DFT results

r2SCAN meta-GGA run on interstitial H near the interface of amorphous HfO2 on amorphous In2O3, 2.1 Å into the amorphous In2O3 from interface 2, bonded to 1 O at charge +1, bonded to 1 In at charge -1 (remark: one site in one model; shallow levels aren't counted) finished: Fermi-level-independent charge state in the band gap of amorphous In2O3 = 1 e